First-principles data

DFT (r2SCAN) gives the neutral Pt_Ni defect in Sr₂PtNiO₆ [R-3, No. 148] (40-atom host supercell) a mean outward displacement of first-shell atoms from the defect site of 0.070 Å and a max. displacement of host atoms of 0.143 Å. DFT (r2SCAN) gives the neutral V_Cr defect in Ta₂CrFe₃ [R-3m, No. 166] (24-atom host supercell) a mean outward displacement of first-shell atoms from the defect site of -0.081 Å and a max. displacement of host atoms of 0.095 Å. hybrid DFT (HSE06) predicts that the neutral V_Nb defect in LiSc₂NbO₆ [R3, No. 146] (40-atom host supercell) has a mean outward displacement of first-shell atoms from the defect site of 0.302 Å and a max. displacement of host atoms of 0.473 Å. DFT (r2SCAN) gives the neutral v_Mg defect (site 3 of 3) in Mg₅VO₆ [C2/m, No. 12] (36-atom host supercell) a mean outward displacement of first-shell atoms from the defect site of 0.131 Å and a max. displacement of host atoms of 0.164 Å. DFT (r2SCAN) predicts that the neutral V_Sn defect in La₉ScSn₂ [P4/mmm, No. 123] (24-atom host supercell) has a mean outward displacement of first-shell atoms from the defect site of 0.059 Å and a max. displacement of host atoms of 0.104 Å. DFT (r2SCAN) predicts that the neutral V_Yb defect in YbPt₂ [Fd-3m, No. 227] (24-atom host supercell) has a mean outward displacement of first-shell atoms from the defect site of -0.047 Å and a max. displacement of host atoms of 0.357 Å. DFT (r2SCAN) gives the neutral V_Ge defect in YTiGe [I4/mmm, No. 139] (30-atom host supercell) a mean outward displacement of first-shell atoms from the defect site of 0.017 Å and a max. displacement of host atoms of 0.043 Å. DFT (r2SCAN) gives a neutral Sn vacancy (site 2 of 3) in SnSi3 [P3m1] (36-atom cell) a mean outward displacement of first-shell atoms from the defect site of -0.494 Å and a max. displacement of host atoms of 0.617 Å. DFT (r2SCAN) gives a neutral Se vacancy (site 1 of 3) in Pb8S3Se3Te2 [Pm] (32-atom cell) (remark: doubtful: the cells may differ in a second way, such as a distortion that only some of them made, so their differences needn't come from the stated change) a mean outward displacement of first-shell atoms from the defect site of -0.106 Å and a max. displacement of host atoms of 0.274 Å. DFT (r2SCAN) predicts that a neutral Se vacancy (next to 3 Co and 1 Fe) in CuFeCo4Se8 [I-4m2] (28-atom cell) (remark: not the ground state) has a mean outward displacement of first-shell atoms from the defect site of 0.124 Å and a max. displacement of host atoms of 0.195 Å. DFT (r2SCAN) gives a neutral Si vacancy in GeSiO4 [P-421m] (24-atom cell) a mean outward displacement of first-shell atoms from the defect site of 0.112 Å and a max. displacement of host atoms of 0.135 Å. DFT (r2SCAN) predicts that the neutral V_Ga defect in WGa₄ [Im-3m, No. 229] (40-atom host supercell) has a mean outward displacement of first-shell atoms from the defect site of -0.019 Å and a max. displacement of host atoms of 0.040 Å. DFT (r2SCAN) gives the neutral V_Si defect (site 1 of 2) in ordered Sn₀.₂₅Si₀.₂₅Ge₀.₅ [C222, No. 21] (24-atom host supercell) a mean outward displacement of first-shell atoms from the defect site of -0.129 Å and a max. displacement of host atoms of 0.308 Å. DFT (r2SCAN) predicts that the neutral V_Cl defect in MnBiS₂Cl [Pnma, No. 62] (40-atom host supercell) (remark: not the ground state) has a mean outward displacement of first-shell atoms from the defect site of 0.251 Å and a max. displacement of host atoms of 0.261 Å. DFT (r2SCAN) gives the neutral V_Zn defect in Ti₂RuZn [P4/mmm, No. 123] (32-atom host supercell) a mean outward displacement of first-shell atoms from the defect site of -0.100 Å and a max. displacement of host atoms of 0.100 Å. DFT (r2SCAN) gives the neutral Ga_Mg defect in Ca₂Mg₃Ga [R-3m, No. 166] (24-atom host supercell) a mean outward displacement of first-shell atoms from the defect site of -0.044 Å and a max. displacement of host atoms of 0.092 Å. DFT (r2SCAN) predicts that a neutral La-on-Y antisite (site 3 of 5) in LaY14Zr [P4/mmm] (32-atom cell) has a mean outward displacement of first-shell atoms from the defect site of 0.011 Å and a max. displacement of host atoms of 0.018 Å. DFT (r2SCAN) gives the neutral V_Zr defect in ZrRh₂Cu [Fm-3m, No. 225] (32-atom host supercell) a mean outward displacement of first-shell atoms from the defect site of -0.191 Å and a max. displacement of host atoms of 0.191 Å. DFT (r2SCAN) gives the neutral V_Ba defect (8-fold site) in Ba₃PtAs₄ [Immm, No. 71] (40-atom host supercell) a mean outward displacement of first-shell atoms from the defect site of 0.058 Å and a max. displacement of host atoms of 0.288 Å. DFT (PBEsol) predicts that a neutral Ga vacancy in Fe5GaAl2 [I4/mmm] (32-atom cell) has a mean outward displacement of first-shell atoms from the defect site of -0.137 Å and a max. displacement of host atoms of 0.137 Å. DFT (PBEsol) gives the neutral Cu_U defect in CsUCuSe₃ [Cmcm, No. 63] (36-atom host supercell) a mean outward displacement of first-shell atoms from the defect site of -0.075 Å and a max. displacement of host atoms of 0.164 Å. DFT (r2SCAN) gives a neutral Ga vacancy in ZrRuCoGa [F-43m] (32-atom cell) a mean outward displacement of first-shell atoms from the defect site of 0.042 Å and a max. displacement of host atoms of 0.056 Å. DFT (r2SCAN) predicts that the neutral V_Sn defect (site 3 of 3) in Ba₂AgZn₃Sn₄ [P-4m2, No. 115] (30-atom host supercell) has a mean outward displacement of first-shell atoms from the defect site of -0.315 Å and a max. displacement of host atoms of 0.747 Å. DFT (r2SCAN) predicts that the neutral V_Mn defect in MnGa₂O₄ [I-4, No. 82] (35-atom host supercell) has a mean outward displacement of first-shell atoms from the defect site of 0.483 Å and a max. displacement of host atoms of 1.023 Å. DFT (r2SCAN) predicts that the neutral V_Se defect (site 3 of 6) in Cd₅Hg₃Se₆Te₂ [P1, No. 1] (32-atom host supercell) has a mean outward displacement of first-shell atoms from the defect site of -0.315 Å and a max. displacement of host atoms of 0.701 Å. DFT (r2SCAN) gives the neutral Nb_Zr defect (next to 1 C and 5 N) in Zr₅NbCN₅ [P4/mmm, No. 123] (48-atom host supercell) a mean outward displacement of first-shell atoms from the defect site of -0.013 Å and a max. displacement of host atoms of 0.031 Å. DFT (r2SCAN) gives the neutral Rh_Mg defect in MgRh₂Si [P4/mmm, No. 123] (32-atom host supercell) (remark: doubtful: the result may have an error that comes from the set-up or the analysis) a mean outward displacement of first-shell atoms from the defect site of 0.004 Å. DFT (r2SCAN) gives the neutral Ge_Si defect (site 1 of 3) in GeSi₅ [P2/c, No. 13] (48-atom host supercell) a mean outward displacement of first-shell atoms from the defect site of 0.039 Å and a max. displacement of host atoms of 0.042 Å. DFT (r2SCAN) predicts that a neutral Ti vacancy (15-fold site) in Ti3SnN [Cmcm] (30-atom cell) has a mean outward displacement of first-shell atoms from the defect site of 0.060 Å and a max. displacement of host atoms of 0.061 Å. DFT (r2SCAN) gives a neutral Ti-on-Fe antisite in TiFe4Zn [F-43m] (24-atom cell) (remark: doubtful) a mean outward displacement of first-shell atoms from the defect site of 0.029 Å and a max. displacement of host atoms of 0.071 Å. DFT (r2SCAN) gives the neutral V_Au defect in Mg₄RhAu₂Ag [R-3m, No. 166] (32-atom host supercell) a mean outward displacement of first-shell atoms from the defect site of -0.011 Å and a max. displacement of host atoms of 0.154 Å. r2SCAN+D3(BJ) gives a neutral In-on-Ga antisite (site 1 of 3) in In3Ga3Se5Te [P3m1] (48-atom cell) a mean outward displacement of first-shell atoms from the defect site of 0.124 Å and a max. displacement of host atoms of 0.251 Å.